First-principles data

r²SCAN on r²SCAN+rVV10 geometries predicts that a surface Mo atom (bonded to 10 Mo, and to F of the adsorbate; 0.1 Å above the adsorbate-free surface's top heavy atom) beside intact adsorbed HF on bare Mo(110) (coverage 0.89 per nm²) (remark: at best metastable, as a reacted form is lower) has a Bader charge of Mo (ground state) of 0.10 e and a Bader charge of Mo (with the core hole, counting its charge) of -0.32 e.